We ran TASK on Si on C's site near the interface of SiO2 on 4H-SiC(1-100) (1.9 Å into the 4H-SiC from interface 1, at a site bonded to 4 Si) (remark: one site in one model; one charge is only metastable; the same calculation in HSE06 missed its lab check) and found that its transition level above valence band of 4H-SiC (+2/+1) is -0.49 eV.